The (100) face of monoclinic Ag2VO2(PO4) (silver vanadium phosphorus oxide) (C2/m) (O termination above O, from the bulk band edges) was studied in DFT-HSE06, where its ionization energy equals 8.19 eV. Within DFT-HSE06, Li(Zn) in tetragonal Zn2GeSiN4 (I-4) (Wyckoff site 2c, atomic coordinates 0, 0.5, 0.25) (remark: further charges may be stable) is found to have a trap level E_t − E_v (0/-) of 0.61 eV and a trap depth E_c − E_t (0/-) of 3.39 eV. Within DFT-HSE06, the (001) face of monoclinic Na2CN2 (disodium cyanamide) (C2/m) (Na termination above N, from the bulk band edges) is found to have an electron affinity χ of -0.56 eV. The (10-10) surface of Zr5Al3C (P63/mcm) (ending in Al over Zr) was studied in DFT-r2SCAN, where its work function equals 4.59 eV. Within r2SCAN+rVV10 with HSE06 band edges, F on Te's site in MgCd3Te4 (P-43m) (in the growth that favours it most) is found to have an E_f(q = +1, E_F = E_VBM) of 1.19 eV, an E_f(q = 0, E_F = E_VBM) of 2.93 eV, an E_f(q = -1, E_F = E_VBM) of 3.89 eV and an E_f(q = -2, E_F = E_VBM) of 6.49 eV. Within DFT-HSE06, a vacancy of Sb next to interstitial H in zinc-blende GaSb (F-43m) (remark: v_Sb–H_i can rearrange into a lower defect; v_Sb can rearrange into a lower defect) is found to have a pairing energy for V(Sb)^+ + H(i)^+ → (V(Sb)–H(i))^2+ (energy released on pairing) of 1.46 eV. Within r2SCAN+rVV10 with HSE06 band edges, V(N) in h-boron nitride (remark: The perfect crystal gains by a distortion that a defect or a carrier set off in another calculation, so it is probably unstable at 0 K, and these numbers are for the undistorted form) is found to have a ZPL for capture of a valence-band hole (initial charge state 0) of 3.17 eV, a Franck-Condon shift d_FC for capture of a hole by a center of charge 0 of 0.52 eV, an avg. phonon energy (h⁺ capture at q = 0) of 113 meV, a lower-bound estimate of the Huang–Rhys parameter S for hole trapping in charge state 0 of 4.6, a classical barrier ΔE_b for non-radiative hole capture in the 0 charge state of 3.41 eV and a vertical emission energy for radiative hole capture by the 0 state of 2.66 eV. Hf vacancy in HfZrO4 (P21) was studied in r2SCAN with HSE06 band edges (remark: further charges may be stable), where its trap level E_t − E_v (2+/+) equals 0.28 eV, its trap depth E_c − E_t (2+/+) equals 5.43 eV, its trap level E_t − E_v (+/0) equals 1.14 eV, its trap depth E_c − E_t (+/0) equals 4.57 eV, its trap level E_t − E_v (0/-) equals 1.51 eV and its trap depth E_c − E_t (0/-) equals 4.20 eV. Within DFT-HSE06, the (100) surface of TiV2O7 (Pa-3) (ending in O over V, from the bulk band edges) is found to have an electron affinity χ of 6.37 eV. The (101) surface of Sr2SiO3Cl2 (I4/m) (ending in half a plane of Cl over Sr, OCl, Sr, Cl, O, half a plane of Cl and SrSi, from the bulk band edges) was studied in DFT-HSE06, where its electron affinity χ equals 1.74 eV. Within DFT-HSE06, a randomly mixed alloy of Cu0.375Ag0.625GaS2 (I-42d) is found to have a calculated energy gap including spin-orbit interaction of 2.08 eV and a calculated bowing constant of the band gap of 0.52 eV. The (001) surface of LaCrO3 (Pnma) (ending in 2 O over O, from the bulk band edges) was studied in r2SCAN+U, where its electron affinity χ equals 2.34 eV. Within DFT-r2SCAN, monoclinic SnBa2F8 (010) (C2/m) (2 F termination above Ba2SnF4) is found to have a surface energy σ of 0.23 J m-2. The (13-41) surface of Sc7CBr12 (R3) (ending in 3 Br (out of CBr12) over Sc, 3 Sc, CBr9 (out of CBr12) and 3 Sc, from the bulk band edges) was studied in r2SCAN+rVV10, where its ionization energy equals 3.76 eV. Within r2SCAN+rVV10 with HSE06 band edges, N(Se) in monoclinic SnHgCu2Te2Se2 (C2) (at the chemical potential limit most favorable to the defect) is found to have a ΔH_f (E_F = E_VBM + E_g/2) of 2.95 eV. Within r2SCAN+rVV10, orthorhombic SnSCNF (010) (Pnma) (half a layer of SnSCNF termination above SnSCNF) is found to have a scalar surface stress ½ Tr f (positive if tensile) of 0.1 N/m. Within r2SCAN with HSE06 band edges, V(Ge) in trigonal BaGe4O9 (barium tetragermanate) (P321) (6g site at (0.15, 0.66, 0.59), under growth conditions most favorable to the defect) is found to have an E_f(q = -3, E_F = E_VBM) of 14.36 eV and an E_f(q = -4, E_F = E_VBM) of 17.91 eV. Within r2SCAN with HSE06 band edges, Ca(Si) in 3C-silicon carbide is found to have a number of singly occupied orbitals in the +1 charge state of 3, a number of singly occupied orbitals in the 0 charge state of 2, a number of singly occupied orbitals in the -1 charge state of 1 and a number of singly occupied orbitals in the -2 charge state of 0.00. Within DFT-r2SCAN, orthorhombic AgBa (100) (Pnma) (Ba termination above Ag) is found to have a scalar surface stress ½ Tr f (positive if tensile) of 0.7 N/m. Cu vacancy in CaCu2O4 (I41/a) (in equilibrium with the phases into which the crystal would decompose) was studied in r2SCAN with HSE06 band edges (remark: further charges may be stable), where its E_f(q = +2, E_F = E_VBM) equals 1.26 eV, its E_f(q = +1, E_F = E_VBM) equals 2.00 eV, its E_f(q = 0, E_F = E_VBM) equals 4.03 eV, its E_f(q = -1, E_F = E_VBM) equals 5.93 eV, its E_f(q = -2, E_F = E_VBM) equals 8.88 eV and its E_f(q = -3, E_F = E_VBM) equals 11.46 eV. Within DFT-HSE06, the (101) surface of CdZn2Se3 (Cc) (ending in Se over CdZn2Se, from the bulk band edges) is found to have an ionization energy of 6.19 eV. N(O) in rhombohedral GaIn3O6 (R-3) (18f site, fractional coordinates 0.02, 0.2, 0.4) was studied in r2SCAN with HSE06 band edges (remark: further charges may be stable), where its trap level E_t − E_v (3+/0) equals 1.18 eV, its trap depth E_c − E_t (3+/0) equals 1.81 eV, its trap level E_t − E_v (0/-) equals 2.04 eV and its trap depth E_c − E_t (0/-) equals 0.96 eV. B on Ga's site next to Mg on Ga's site in wurtzite GaN (P63mc) was studied in DFT-HSE06, where its net spin moment at charge 0 equals 1 μB and its net spin moment at charge -1 equals 0 μB. Within DFT-r2SCAN, orthorhombic PdY2Si3 (001) (Fmmm) (half a layer of Y termination above 2 Si) is found to have a scalar surface stress ½ Tr f (positive if tensile) of 0.7 N/m.